Calculated properties

| crystal | symmetry | functional | formation energy of a 5 nm particle, from slabs that a learned potential relaxed and DFT didn't [eV per atom] |
|---|---|---|---|
| Sr2WO5 | Pnma | r²SCAN+rVV10, with faces that a learned potential relaxed and DFT didn't | -2.920 |